{"compound": "TiTa2Co9", "space_group": "P4/mmm", "system": "5 GPa", "method": "WC", "density of states within about 0.4 eV of the Fermi energy [states/eV per atom]": 1.081}
{"compound": "W2Hf2S5Se3", "space_group": "P3m1", "method": "PBE+D3(BJ)", "density of states within about 0.4 eV of the Fermi energy [states/eV per atom]": 0.219}
{"compound": "CsBiRe2O8", "space_group": "P-3m1", "system": "+3% biaxial strain in the (0001) plane", "method": "DFT-PBEsol", "density of states within about 0.4 eV of the Fermi energy [states/eV per atom]": 0.507, "total energy per atom referenced to zero strain [meV/atom]": 5.322, "average of the two in-plane principal stresses (tension taken as positive) [GPa]": 1.391}
{"compound": "La2ScIn9", "space_group": "P-3m1", "system": "+1% biaxial strain in the (0001) plane", "method": "DFT-PBEsol", "density of states within about 0.4 eV of the Fermi energy [states/eV per atom]": 0.494, "average of the two in-plane principal stresses (tension taken as positive) [GPa]": 1.099}